tetragonal MgMnNi4Au2N2 [No. 139] by DFT (PBEsol) (remark: not the ground state) => density of electronic states g(E) within roughly 0.4 eV on either side of the Fermi level 0.606 states/eV per atom, spin polarisation in the vicinity of the Fermi level -11.03 %, G_H 72.85 GPa, E_VRH 194.3 GPa, max. Γ phonon freq. (computed cell) 626.0 cm⁻¹, largest local spin magnetic moment μ_spin 2.782 μ_B
cubic Hf2CrPd [No. 225] by mTASK => density of electronic states g(E) within roughly 0.2 eV on either side of the Fermi level 0.453 states/eV per atom, ⟨v_F⟩ 3.393 10⁵ m/s